Computed values

We ran HSE06 on interstitial Ag in α-Al2O3 (space group R-3c) (charge +2, spin 1/2, about Ci symmetry, nucleus: Al with 6 O at 1.80 to 2.10 Å, 2.87 Å from the atom with the most spin, mean of 2 alike) (remark: the isotropic part lacks core polarization) and found that its principal ²⁷Al hyperfine coupling of smallest magnitude is -3.02 MHz, its intermediate-magnitude principal value of the ²⁷Al hyperfine tensor is -4.10 MHz and its largest-magnitude principal value of the ²⁷Al hyperfine tensor is -4.65 MHz. When Mg on Al's site next to Zn on Al's site in wurtzite AlN (space group P63mc) (charge +1, spin 3/2, about C1 symmetry, nucleus: Al with 4 N at 1.87 to 1.91 Å, 1.91 Å from the atom with the most spin, mean of 2 alike) is calculated with HSE06 (remark: the ground state is unsure; the isotropic part lacks core polarization), the principal ²⁷Al hyperfine coupling of smallest magnitude is -7.79 MHz, the intermediate-magnitude principal value of the ²⁷Al hyperfine tensor is -8.75 MHz and the largest-magnitude principal value of the ²⁷Al hyperfine tensor is -9.03 MHz.